Calculated properties

r2SCAN+rVV10 predicts that Li2Tl2SnTe4 in Ibam, No. 72 has a B_0 of 20 GPa.